MoPt6Pd (space group P4/mmm), neutral Pd-on-Mo antisite, 32-atom cell, from the pure elements | r2SCAN+SOC (remark: doubtful: it includes the strain energy of another functional's geometry) | defect formation energy 0.86 eV
Pt4S3Se5, neutral S vacancy (site 2 of 3) in a sheet, 36-atom cell, from the pure elements | rev-vdW-DF2 | defect formation energy 2.37 eV
scandium zinc oxide (Sc₂Zn₂O₅) (space group #160), neutral antisite zinc on the scandium sublattice (Zn_Sc) (5-fold site), 36-atom supercell, referenced to the pure elements | GGA-PBEsol | defect formation energy 6.01 eV
intermetallic YNiCu (space group #51), neutral nickel vacancy (V_Ni), 24-atom supercell, referenced to the pure elements | HSE (remark: doubtful: it includes the strain energy of another functional's geometry) | defect formation energy 0.59 eV